Compound  Space group  Case  Method  Remark  Theoretical minimum direct band gap [eV]
Ga3AlP4  P-4m2  -1.5% biaxial strain in the (001) plane  r²SCAN  -  1.954
ordered In0.5Al0.5Sb  #160  -  vdW-DF3-opt1  -  0.181
KPtO6I  P312  +1.5% biaxial strain in the (11-20) plane  SCAN+rVV10  -  2.599
PdSe6Br2  #2  -  r²SCAN  -  0.939
Zn4SeS3F4  #1  -  TASK  -  2.911
ZnPbSe2  #8  on the lattice of CdZnSe2  HSE06  -  2.008
SrCaCu2As2  P-3m1  -  r²SCAN  doubtful: the gap is so narrow that the bands may be crossed or inverted  0.721
ordered BCl1.5I1.5  #174  -  LDA  doubtful: it relaxed to a cell whose proportions differ from the given one's by over 8%  2.644
Mg2STe  R3m  +1.5% biaxial strain in the (0001) plane  LDA  -  1.358
Au2SiS3  #36  -  HISS  -  2.625
In2GaAlP4  Cm  -1.2% biaxial strain in the (100) plane  evGW0@PBEsol  -  1.949
Si7C  #121  at 7.5 GPa  LDA  -  0.207